First-principles data

With PBEsol, we obtain for Ta2Co3Ni (space group #166) (remark: doubtful: the cell and its end members may not have kept one structure) a formation energy referenced to the Fd-3m phases of TaCo2 and TaNi2 of -1.224 meV atom⁻¹.